At the TASK level, a vacancy on a W site near the interface of amorphous HfO2 on monolayer WSe2 (3.2 Å into the monolayer WSe2 from interface 1, at a site bonded to 6 Se) (remark: one site in one model; the carrier is trapped on other atoms nearby; the defect moves or rebonds away from this site; the same calculation in HSE06 missed its lab check) shows a transition level above valence band of monolayer WSe2 (+2/+1) of 0.31 eV and a transition level above valence band of monolayer WSe2 (+1/-1) of 0.31 eV.